Computed values

CO2 dissociation to CO + O on Ru(0001) with 5.9 preadsorbed CO per nm² (1.02 nm² cell) was studied in rev-vdW-DF2 (remark: not checked against measurements), where its ΔE_rxn (species adsorbed separately) equals -1.25 eV.